Simulation summary

We ran optB86b-vdW on a two-dimensional crystal of PtSn$_4$S$_9$Se [Cm] (1L) (remark: doubtful) and found that its electron affinity is 5.09 eV. When a two-dimensional crystal of PtSSe [C2/m] (3L) is calculated with r²SCAN, the electron affinity is 4.72 eV. We ran HSE06+D3(BJ) on a two-dimensional crystal of Bi$_4$ScSbTe$_9$ [Cm] (2L) (remark: doubtful) and found that its electron affinity is 4.58 eV. We ran vdW-DF3-opt2 on an ordered Cd$_{0.5}$Hg$_{0.5}$S(010) slab [Pmc2$_1$] (t$_{film}$ = 7.2 Å) and found that its electron affinity is 5.01 eV.